{"formula": "tellurite (tellurium dioxide)", "case": "temperature: 300, bands: hse06, carriers: holes, doping: 19", "xc": "phonons at Γ and the response to a field (r²SCAN)", "static relative permittivity supplied to AMSET": 14.8, "effective polar phonon frequency in energy units [meV]": 50}